Formula	Symmetry	Case	Method	Result
HZO	P-1	lead substitutional on zirconium, alloy with ordered site occupancies	DD-RSH-CAM	nearest-neighbor Pb-O distance (charge state 0) 2.09 Å; off-center distance of the Pb dopant, charge state 0 0.04 Å; nearest-neighbor Pb-O distance (charge state -2) 2.24 Å; off-center distance of the Pb dopant, charge state -2 0.12 Å
hafnon (hafnium silicate)	-	lead substitutional on hafnium	HSE06	nearest-neighbor Pb-O distance (charge state 0) 2.16 Å; off-center distance of the Pb dopant, charge state 0 0.00 Å; nearest-neighbor Pb-O distance (charge state -1) 2.24 Å; off-center distance of the Pb dopant, charge state -1 0.00 Å; nearest-neighbor Pb-O distance (charge state -2) 2.32 Å; off-center distance of the Pb dopant, charge state -2 0.00 Å